diamond cubic Si [Fd-3m], hafnium interstitial, charge +2, spin 1, about C3v symmetry, nucleus: Si with 4 Si at 2.35 to 2.52 Å and 1 Hf at 2.78 Å, 2.78 Å from the atom with the most spin, mean of 3 alike / HSE06 (remark: the ground state is unsure; the isotropic part lacks core polarization) / Fermi-contact hyperfine coupling a for silicon-29: 3.77 MHz / silicon-29 dipolar hyperfine coupling constant (A∥ − A_iso)/2: -2.28 MHz
4H-SiC [P63mc], nitrogen incorporated on the carbon sublattice adjacent to oxygen incorporated on the carbon sublattice, 4H polytype, charge 0, spin 1/2, on the hexagonal site of C and the quasi-cubic site of C, about Cs symmetry, nucleus: Si with 3 C at 1.86 to 2.00 Å and 1 Si at 2.47 Å, 2.47 Å from the atom with the most spin / DD-PBE0 on HSE06 geometries (remark: this charge is never the stable one; the isotropic part lacks core polarization) / Fermi-contact hyperfine coupling a for silicon-29: -25.0 MHz / silicon-29 dipolar hyperfine coupling constant (A∥ − A_iso)/2: -2.07 MHz
β-Si3N4 [P63/m], carbon incorporated on the nitrogen sublattice adjacent to carbon incorporated on the silicon sublattice, charge 0, spin 1/2, on the N site with 3 Si at a mean 1.73 Å, about Cs symmetry, nucleus: Si with 3 N at 1.73 to 1.75 Å and 1 C at 1.86 Å, 1.86 Å from the atom with the most spin / r2SCAN on HSE06 geometries (remark: the isotropic part lacks core polarization) / Fermi-contact hyperfine coupling a for silicon-29: 43.2 MHz / silicon-29 dipolar hyperfine coupling constant (A∥ − A_iso)/2: -1.52 MHz
alpha-quartz SiO2 [P3221], nitrogen incorporated on the oxygen sublattice adjacent to nitrogen incorporated on the oxygen sublattice, charge +1, spin 1/2, about C1 symmetry, nucleus: Si with 3 O at 1.58 to 1.61 Å and 1 N at 1.81 Å, 1.81 Å from the atom with the most spin / HSE06 (remark: the isotropic part lacks core polarization) / Fermi-contact hyperfine coupling a for silicon-29: 13.3 MHz / silicon-29 dipolar hyperfine coupling constant (A∥ − A_iso)/2: -0.64 MHz